Simulation summary

Compound  Space group  Functional  Result
Mg3Ga  I4/mmm  r²SCAN  computed band gap 0.00 eV
Tc2FeP4  Cm  r²SCAN  net magnetic moment 0.00 μB/atom